Computed values

CHCHO on Cu(111) / r2SCAN+rVV10//rev-vdW-DF2 (remark: the same calculation in rev-vdW-DF2 missed its lab check) / formation energy taking CH$_4$(g), H$_2$O(g) and H$_2$(g) as reference states: 3.20 eV
amorphous ZrO2 on amorphous Al2O3, O atom (bonded to 1 Al at 1.84 Å and 3 Zr at 2.06 to 2.65 Å; 2.4 Å from the defect's centre; 0.6 Å into the amorphous ZrO2 from the interface) at an O vacancy (charge 0; 1.7 Å into the amorphous ZrO2 from the interface) in a stack / r2SCAN ΔSCF on HSE06 geometries (remark: atoms' shifts narrowly missed their lab check; one small model of the interface) / O 1s chemical shift from the average binding energy in the bulk-like region of the amorphous ZrO$_2$ in the absence of the defect: 0.47 eV
Ba-doped, O-deficient tetragonal ZrO$_2$ (P42/nmc) with Ba on 6.25% of cation sites and compensating vacancies on 3.12% of O sites, ε$_{xx}$ = ε$_{yy}$ = 0% referred to the polar phase's (001) plane, this phase's own lowest-energy orientation, one SQS realization, Zr$_{30}$Ba$_2$O$_{62}$ / r2SCAN+rVV10 (remark: the tetragonal cell is distorted, and is tetragonal only on average) / ρ: 5.974 g/cc / effective polar vibrational mode frequency: 248 1/cm
hydroxylated monoclinic ZrO$_2$ ($\bar{1}$11) surface with a bridging OH density of 4.5 nm⁻², reaction OH* + BuSH → SBu* + H2O (BuSH = butanethiol), 1.33 nm² surface unit cell, gas-phase pressure of 10 Pa / transition-state theory on rev-vdW-DF2//r2SCAN+rVV10 (remark: this method missed its lab check on sticking probabilities; no saddle was found) / decadic logarithm of the reaction probability per incident molecule at 250 °C: -1.2
HCl-adsorbed hydroxylated anatase TiO$_2$ (001) surface, 4.7 terminal OH groups/nm², coverage 0.78 × 10¹⁴ cm⁻², molecular state / ωB97M-V//r2SCAN+rVV10 (remark: not checked against measurements; the real surface's reconstruction is left out) / adsorption energy (negative if bound): -0.38 eV
wurtzite AlN (P6$_3$mc), Be at the Al position (Be$_\text{Al}$), charge state -1, free-carrier scattering neglected, directionally averaged / PBEsol (partly with r2SCAN force constants) + T-matrix and Boltzmann transport (remark: the same calculation in r2SCAN missed its lab check on dopants that give free carriers; the defect's scattering is probably a little low) / n$_{defect}$ for a 10% reduction in κ$_L$ at 300 K: 3.1e+19 per cm³ / n$_{defect}$ for a 50% reduction in κ$_L$ at 300 K: 4.7e+20 per cm³
an isolated pair of neutral Tc and Ru atoms, lowest electronic state found, head-on collision, by centre-of-mass energy / scalar-relativistic LDA (remark: not checked against measurements) / turning-point distance for a collision energy of 1000 eV: 0.681 Å / turning-point distance for a collision energy of 3000 eV: 0.4836 Å
HCl on Mo(321) / RPBE//rev-vdW-DF2 (remark: the same calculation in rev-vdW-DF2 missed its lab check; some starts fell apart, so it may be short-lived) / adsorption energy E$_{ads}$ (negative = bound): 0.03 eV
pristine tetragonal SrTiO$_3$(001) with SrO termination, etch step *OH + *OH → *O + H2O(g) (H2O forming from OH and a neighbouring OH; once the site has reacted with 2 HF), simulation cell with a 1.21 nm² cross-section parallel to the surface / rev-vdW-DF2//r2SCAN+rVV10 (remark: not checked against measurements; a better way to the gas may need less; the initial surface may have a lower form) / overall barrier including desorption (largest rise from any state to a later one): 1.84 eV
Si impurity at the (20$\bar{2}$1) symmetric tilt boundary with [1$\bar{2}$10] tilt axis in hexagonal close-packed Ru, solute replacing Ru at 2.2 Å from the GB plane, coverage of 1 atom per 0.72 nm² / DFT (r2SCAN) (remark: this method missed its lab check) / E$_{seg}$ vs. substitutional solute in bulk Ru (E$_{seg}$ < 0: segregation favored): -0.25 eV
Er-substituted wurtzite GaN (33.3% cation-site substitution), relaxed lattice parameters and positions (zero stress), one Ga$_{32}$Er$_{16}$N$_{48}$ SQS, no configurational averaging / hybrid DFT (HSE06) (remark: not checked against measurements) / longitudinal wave velocity along the c axis at constant electric displacement: 5.80 km/s
am-InGaZnO$_4$ with a surface OH concentration of 6.9 per nm², O atom (in HMoO3; bonded to Mo, and to Ga of the surface) of the adsorbed product of the step O-MoO2Cl* + H2O → O-MoO2(OH)* + HCl (earlier: MoO2Cl2 binds at O-H and loses Cl as HCl), θ = 0.86 nm⁻² / PBEsol ΔSCF on r2SCAN+rVV10 geometries (remark: not checked against measurements; one small patch, and a learned potential made the glass; the surface is metastable, as it has a lower form; the product may have lower forms) / O 1s XPS chemical shift referenced to the O atom bonded to Mo in the free MoO$_2$Cl$_2$ molecule: -2.39 eV
substitutional Al at a site 3.9 Å below the Pd(100) surface / BEEF-vdW on rescaled rev-vdW-DF2 geometries (remark: the same calculation in rev-vdW-DF2 missed its lab check on pure metals) / E$_{sub}$ (Al replacing Pd, solid Al and Pd as references): -2.73 eV
2-atom ruthenium nucleus on the clean monoclinic HfO$_2$($\bar{1}$11) surface, lowest-energy structure found, unreacted with the surface / r2SCAN+rVV10 (remark: this method missed its lab check; rests on an intact structure that is metastable against reacting with the surface) / binding energy per atom relative to isolated adatoms (positive = bound): 0.90 eV / energy cost of splitting off one atom as an isolated adatom: 1.81 eV
e + TaOI$_2$ → O + TaI$_2$+ + 2e (dissociative ionization, gas phase) / ωB97M-V//ωB97X-D3(BJ) (remark: not checked against measurements) / thermodynamic threshold energy at 0 K: 15.49 eV
PH$_2$⁺ + NCO⁻ channel in the electron-impact ion-pair dissociation of gas-phase PH$_2$(NCO) / PBE0-D3(BJ)//ωB97X-D3(BJ) (remark: not checked against measurements) / thermodynamic threshold energy at 0 K: 10.13 eV